Compound; Symmetry; System; Theory; Remark; m_e* [mₑ]
MoO6Te; P4/mbm; at 5 GPa; DFT (PBEsol); doubtful; 0.16